monoclinic CrZrTe$_{4}$ in P2/m / r2SCAN+rVV10 / ΔE$_{f}$ -0.7 eV per atom
orthorhombic Sr$_{4}$Ru$_{3}$O$_{10}$ in Cmce / DFT (r2SCAN) / ΔE$_{f}$ -2.2 eV per atom
RuY$_{11}$F$_{36}$ in P1 / r2SCAN0 / ΔE$_{f}$ -4.4 eV per atom
rhombohedral Bi$_{2}$SeS$_{2}$ in R-3m / r2SCAN+rVV10 / ΔE$_{f}$ -0.4 eV per atom